| Formula | Functional | Remark | Formation energy E_f of the neutral defect in the W-rich limit, relative to hcp Lu [eV] | Formation energy E_f of the neutral defect in the Se-rich limit, relative to hcp Lu [eV] |
|---|---|---|---|---|
| substitutional defect Lu_W in an unsupported 2H-WSe2 sheet one monolayer thick | hybrid DFT (HSE06) | a lower bound, as the guest's own compounds aren't counted; not checked against measurements | 0.06 | -1.89 |